DFT results

When InBiSe2 [C2/m, no. 12] is calculated with r²SCAN+rVV10, the average QTAIM charge of Bi is 0.43 e, the average QTAIM charge of In is 1.24 e and the average QTAIM charge of Se is -0.83 e.
We ran DFT (r2SCAN) on NbZr3C2N2 [R-3m, no. 166] and found that its average QTAIM charge of Zr is 2.01 e, its average QTAIM charge of Nb is 1.82 e, its average QTAIM charge of C is -1.99 e and its average QTAIM charge of N is -1.94 e.